DFT results

With PET-MAD-S 1.6+D3(BJ) (machine-learned potential), we obtain for ScSbI6 [R3, No. 146] a GH of 7.55 GPa, a modulus of elasticity (Hill average) of 18.66 GPa, an elastic constant C11 of 28.98 GPa, an elastic constant C12 of 7.20 GPa, an elastic constant C13 of 4.88 GPa and an elastic constant C33 of 17.55 GPa.
Calculations on HgBr [I4/mmm, No. 139] (+2.25% shear strain between [110] and [001]) with r²SCAN+rVV10 (remark: doubtful: the k-points may have missed a band edge, or a crossing of bands) yield a calculated band gap Eg of 2.17 eV.